[r2SCAN meta-GGA] Zr3Ta4C7 (P-1, no. 2): a-axis lattice constant = 3.223 angstrom, unit-cell parameter b = 3.223 angstrom, length of lattice vector c = 18.56 angstrom